DFT-r2SCAN predicts that Mo₁₀B₅C in F222, orthorhombic (long dopant–dopant distance) has a shortest C–C distance of 5.843 angstrom.
DFT-r2SCAN gives La₄Ni₃CO₇ in Immm, orthorhombic (long dopant–dopant distance) a shortest C–C distance of 3.878 angstrom.